Simulation summary

At the r2SCAN level, hcp Ru (10$\bar{1}$3)[1$\bar{2}$10] symmetric tilt grain boundary containing W (1 solute atom per 0.67 nm²) (remark: this method missed its lab check) shows a min E$_{seg}$ vs. substitutional solute in bulk Ru (E$_{seg}$ < 0: segregation favored) of -0.28 eV.